DFT results

Compound & Symmetry & Functional & Remark & Enthalpy of formation [eV atom⁻¹] \\
\hline
Ti3Au & P4/mmm & DFT (LDA) & doubtful: it includes the strain energy of another functional's geometry & -0.26 \\
NaAlPH & P63mc, #186 & DFT (PBEsol) & - & -0.46 \\
ScZn5 & F-43m, #216 & r2SCAN-L & - & -0.11 \\
Hf3S2Se2Te2 & P3m1 & DFT (r2SCAN) & doubtful: it includes the strain energy of another functional's geometry & -1.45 \\